First-principles data

r2SCAN on r2SCAN+rVV10 geometries run on a-HfO2 functionalized with OH at 6.7 groups/nm², O atom (bonded to C, and to Hf of the surface) of intact adsorbed HCOOH, surface coverage 0.84 nm⁻² (remark: one small patch, and a learned potential made the glass; at best metastable, as a reacted form is lower) finished: atoms-in-molecules (AIM) charge on O in the ground state = -1.24 e